Calculated properties

GFN1-xTB (tight binding) predicts that fluorite-type CoSi2 in Fm-3m has a G_Hill of 44.67 GPa, an aggregate Young's modulus Y (VRH) of 123.4 GPa, a C11 of 219.5 GPa, a C12 of 150.7 GPa and a C44 of 53.21 GPa. In the lab, it shows a Young's modulus of 160 GPa, a C11 of 225 GPa (single crystal, 298 K, ultrasonic), a C12 of 138 GPa (single crystal, 298 K, ultrasonic) and a C44 of 84 GPa (single crystal, 298 K, ultrasonic).
GGA-PBEsol gives HgZnTe2 in R-3m a density of electronic states g(E) within roughly 0.2 eV on either side of the Fermi level of 0.573 states/eV per atom and an average band velocity magnitude at E_F of 6.626 10⁵ m/s.